TaNbSb₂O₁₀ (Amm2, orthorhombic) by SevenNet-0 (machine-learned potential) (remark: without LO-TO splitting) => highest Γ-point phonon frequency 952 cm-1
Al₂BN₂P (Imm2, orthorhombic) by r²SCAN => average volume per atom 11.1 Å³/atom
Na₂LaBiTe₂S₂ (P2/m, monoclinic) by PET-OMat-S (machine-learned potential) => Hill shear modulus 18.18 GPa, Young's modulus E in the Hill approximation 45.36 GPa, highest Γ-point phonon frequency of the simulation cell 213.2 cm-1, VRH Poisson's ratio 0.248, polycrystalline longitudinal sound velocity 3.337 km s⁻¹, vt (polycrystal) 1.933 km s⁻¹
FeCuN (P4/nmm, tetragonal), at 12 GPa by r²SCAN (remark: without LO-TO splitting) => highest Γ-point phonon frequency 565 cm-1
low-pressure Mg₃BN₃, +1.5% biaxial strain in the (0001) plane, other dimensions held by GGA-PBEsol => strain energy 3.943 meV per atom, mean in-plane stress (negative in compression) 3.432 GPa
Zn8SeTe7 (P-4m2) by GGA-PBEsol => lowest zone-centre optic mode frequency (negative when imaginary) 47.95 cm-1
Ga₄AlP₄As (I-4m2, tetragonal) by MACE-MPA-0 (machine-learned potential) (remark: without LO-TO splitting) => highest Γ-point phonon frequency 423 cm-1
Cu₂SbAsS₈ (C2, monoclinic) by rVV10 => ΔEf -0.05 eV atom⁻¹